DFT results

- MnRu3Sn8 (P422, #89): DFT-PBEsol heat of formation -0.2 eV/atom
- Sc2SeS (P63/mmc): DFT-HSE06 heat of formation -2.0 eV/atom
- Nd2AuZnSi2 (P-6m2, #187): DFT-PBEsol heat of formation -0.7 eV/atom
- SiGe5P8 (Cc, #9): vdW-DF2 (remark: doubtful: it includes the strain energy of another functional's geometry) heat of formation 0.2 eV/atom
- NbAl (Pnma): DFT-PBEsol heat of formation -0.2 eV/atom
- WRu3Si4 (R3, #146): SevenNet-l3i5 (machine-learned potential) heat of formation -0.6 eV/atom
- CsRb3Ni2O4 (Amm2, #38): r²SCAN+rVV10 heat of formation -1.3 eV/atom
- CsInTe2 (C2, #5): DFT-PBEsol heat of formation -0.7 eV/atom
- Ni3In2Au (P6/mmm, #191): DFT-r2SCAN heat of formation 0.0 eV/atom
- RhPt2Zn (I-4m2, #119): DFT-r2SCAN heat of formation -0.3 eV/atom
- MgNi2In (P63/mmc): DFT-HSE06 (remark: doubtful: it includes the strain energy of another functional's geometry) heat of formation -0.2 eV/atom
- VInO2 (R-3m, #166): DFT-HSE06 (remark: doubtful: the cells may be in different spin or electronic states, so their differences needn't come from the stated change) heat of formation -2.0 eV/atom